According to r²SCAN+rVV10, the band of the torsion of OH bonded to Si (mixed with the torsion of OH bonded to Ge; one mode per cell) at the reacting site before the step Ge-O-H* + Hf(NMe2)4 → Ge-O-Hf(NMe2)3* + HNMe2 (earlier: GeCl4 binds at O-H and loses Cl as HCl, then H2O replaces the grafted group's Cl with OH, releasing HCl (three times)) on α-cristobalite SiO2(101) with 4.9 single silanols per nm² (1.6 nm² cell) (remark: not checked against measurements; less sure, as it couples to atoms that were held) has an integrated IR absorption intensity per cell, polarised along the surface normal of 0.8 km/mol.